DFT results

1. trigonal GeSi8C3 (space group P3m1), neutral silicon vacancy defect (Vac_Si) (site 6 of 8), pure-element reservoirs, 36-atom supercell: PET-OMat-S (machine-learned potential) E_f -1.39 eV
2. monoclinic Al5InN6 (space group P2/m), neutral aluminum vacancy defect (Vac_Al) (site 2 of 3), pure-element reservoirs, 24-atom supercell: PBEsol E_f 7.16 eV
3. theta-Al2Cu (space group I4/mcm), neutral aluminum vacancy defect (Vac_Al), 24-atom supercell, Al-rich conditions: r2SCAN E_f 1.37 eV
4. tetragonal YSc2N3 (space group P4/mmm), neutral nitrogen vacancy defect (Vac_N) (next to 6 Sc), pure-element reservoirs, 48-atom supercell: PET-OMat-S (machine-learned potential) E_f 3.31 eV
5. rhombohedral Al2InGaO6 (space group R3), neutral aluminum on the gallium site (Al_Ga), pure-element reservoirs, 40-atom supercell: LDA (remark: doubtful: it includes the strain energy of another functional's geometry) E_f -2.90 eV
6. monoclinic MoSSe (space group Cm), neutral selenium vacancy defect (Vac_Se) (site 2 of 3), pure-element reservoirs, 27-atom supercell: PBE+D3(BJ) E_f 2.85 eV
7. tungstenite (tungsten(IV) sulfide) (space group P63/mmc), neutral sulfur vacancy defect (Vac_S), +2.4% biaxial (0001) strain, 24-atom supercell, W-rich conditions: r2SCAN+D3(BJ) E_f 2.38 eV
8. trigonal Sc2AlN3 (space group P-3m1), neutral scandium on the aluminum site (Sc_Al), pure-element reservoirs, 24-atom supercell: PET-OMat-S (machine-learned potential) E_f -1.21 eV